DFT results

## SiC (silicon carbide) (P42/mnm, no. 136)
r2SCAN meta-GGA results
G: 160 GPa
elastic modulus: 384 GPa
experiment: SiC (6H, P63mc): Young's modulus = 450 GPa (approximate value); SiC (α, P63mc): shear modulus = 171 GPa

## ReB (rhenium boride) (P-6m2, no. 187)
DFT (PBEsol) results
G: 243 GPa
elastic modulus: 598 GPa

## Te8S (C2, no. 5)
r2SCAN meta-GGA results
G: 9 GPa
elastic modulus: 22 GPa

## Mg3MnO4 (magnesium manganese oxide) (R-3m, no. 166)
r²SCAN+U results
G: 112 GPa
elastic modulus: 273 GPa

## intermetallic CaPd2Cd (I4/mmm, no. 139)
r2SCAN meta-GGA results
G: 28 GPa
elastic modulus: 75 GPa

## intermetallic Zr6Ti2Re (C2/m, no. 12)
r2SCAN meta-GGA results
G: 47 GPa
elastic modulus: 122 GPa

## TlBiO2 (thallium bismuth oxide) (P2/c, no. 13)
r2SCAN meta-GGA results
G: 12 GPa
elastic modulus: 30 GPa

## YRhC (P42/mmc)
r2SCAN meta-GGA results
G: 60 GPa
elastic modulus: 157 GPa

## TaO(PO4) (tantalum oxyphosphate) (Cc, no. 9)
r2SCAN meta-GGA results
G: 56 GPa
elastic modulus: 136 GPa

## LaAlTeO6 (P312, no. 149)
r2SCAN meta-GGA results
G: 66 GPa
elastic modulus: 172 GPa

## Ti2Te (P4/nmm)
r²SCAN+D4 results
G: 32 GPa
elastic modulus: 78 GPa

## Mn2Sb2O7 (manganese pyroantimonate) (P31, no. 144)
r²SCAN+U results
G: 75 GPa
elastic modulus: 190 GPa

## Sc4Ir7As6 (scandium iridium arsenide) (Im-3m, no. 229)
r2SCAN meta-GGA results
G: 66 GPa
elastic modulus: 178 GPa

## CaAuTiNbO6 (R3, no. 146)
r2SCAN meta-GGA results
G: 38 GPa
elastic modulus: 106 GPa

## Ca3MgTe2Br4 (R3m, no. 160)
r²SCAN+rVV10 results
G: 13 GPa
elastic modulus: 32 GPa

## chalcopyrite copper indium sulfide
r2SCAN meta-GGA results
G: 27 GPa
elastic modulus: 73 GPa